| Crystal | Functional | Remark | Result |
|---|---|---|---|
| KCl(110)/InS(100) | r2SCAN+rVV10 | - | work of separation 0.247 J/m²; shortest distance across 2.50 Å; interface dipole -1.72 eV |
| FeNi3(100)/Nb3Pt(100) | r2SCAN+rVV10 | - | work of separation 5.02 J/m²; shortest distance across 2.48 Å; contact potential 0.230 eV |
| Ni(100)/ZnSe(100) | r2SCAN+rVV10 | this method failed a lab check: work of separation | work of separation 2.39 J/m² |
| TiAlN2(001) [rock salt (100)]/W2B(211) | r2SCAN+rVV10 | - | work of separation 3.39 J/m²; shortest distance across 2.16 Å; contact potential -3.28 eV |
| ZrNi3(10-11)/Cu(100), lattice match 4 | r2SCAN+rVV10 | - | work of separation 4.20 J/m²; shortest distance across 2.33 Å; contact potential 0.0631 eV |
| P21/m MoTe2(001) on Fm-3m PbSe(100) | r2SCAN+rVV10 | this method failed a lab check: work of separation | work of separation 0.378 J/m² |
| Al(111)/Ti3Al(0001) | r2SCAN+rVV10 | - | work of separation 3.81 J/m²; shortest distance across 2.78 Å; contact potential -0.160 eV |
| CoGa(110)/Ag2BaSnSe4(001), lattice match 2 | r2SCAN+rVV10 | this method failed a lab check: work of separation | work of separation 1.43 J/m² |
| MgB2(10-11)/PaAs(100) | r2SCAN+rVV10 | - | work of separation 1.97 J/m²; shortest distance across 2.19 Å; contact potential 0.286 eV |
| V(110)/SiS2(010), lattice match 3 | r2SCAN+rVV10 | this method failed a lab check: work of separation | work of separation 2.71 J/m² |
| Cu(111)/Mg3P2O8(011) | r2SCAN+rVV10 | this method failed a lab check: work of separation | work of separation 0.497 J/m² |
| LaRh(001)/TiN(100), lattice match 2 | r2SCAN+rVV10 | - | work of separation 1.65 J/m²; shortest distance across 2.08 Å; contact potential 0.171 eV |